Simulation summary

| formula | system | method | remark | XPS chemical shift of Ru 3d5/2 vs. Ru bonded to 4 O in RuO4(g) (adsorbate-free surface work function added) [eV] | initial-state component of the Ru 3d5/2 XPS chemical shift with respect to Ru coordinated by 4 O in gaseous RuO4, after addition of the adsorbate-free substrate's work function [eV] | core-hole relaxation component of the ruthenium 3d5/2 binding energy shift relative to Ru bonded to 4 O in an isolated RuO4 molecule, vacuum-aligned by adding the work function of the adsorbate-free slab [eV] |
|---|---|---|---|---|---|---|
| H/Ru(0001) (1 ML, fcc hollow) | Ru atom (in HO4Ru; bonded to 4 O) of reacted RuO4 (turned into HO4Ru (with H from the slab, on Ru)), surface coverage 0.99 nm⁻² | r2SCAN ΔSCF on r2SCAN+rVV10 geometries | not checked against measurements; other products may be lower; less sure for a transition metal in a compound | -7.81 | -3.49 | -4.32 |